{"compound": "intermetallic CaNi2Zn3", "space_group": "P6/mmm", "method": "PBE", "heat of formation [eV/atom]": -0.31}
{"compound": "zirconium tin sulfide ZrSnS4", "space_group": "Cmmm", "method": "PET-OMat-S (machine-learned potential)", "heat of formation [eV/atom]": -0.83}
{"compound": "titanium niobium tungsten carbide TiNbWC3", "space_group": "P3m1", "method": "SCAN", "remark": "doubtful: it includes the strain energy of another functional's geometry", "heat of formation [eV/atom]": -0.50}
{"compound": "yttrium scandium aluminum nitride YSc3Al2N6", "space_group": "Pmm2", "method": "PBE", "heat of formation [eV/atom]": -1.49}